When a surface Rh atom (bonded to 9 Rh, and to O of the adsorbate; 0.1 Å above the adsorbate-free surface's top heavy atom; one of 2 alike) beside reacted Cr(CO)6 (split into C4CrO4 (on Rh) and 2 × CO (on Rh)) on bare Rh(111) slab (coverage = 1.01/nm2) is calculated with r2SCAN on r2SCAN+rVV10 geometries (remark: other products may be lower), the Q_Bader of Rh (ground state) is 0.14 e and the net Bader charge of the core-ionized rhodium atom, core-hole charge included is 0.00 e.
We ran r2SCAN on interstitial Rh in a-SiCN:H with 21 at.% H (charge state q = 0, arithmetic mean over cells) (remark: the glass is a bond-switching model; the guest binds to a flaw of the glass in some cells) and found that its Bader charge of Rh at the start of migration is -0.51 e, its total magnetic moment in the initial state of migration is 1 Bohr magnetons, its d_NN(Rh) in the initial state of migration is 1.65 Å and its elastic strain energy of the glass network at the start of migration is 1.66 eV.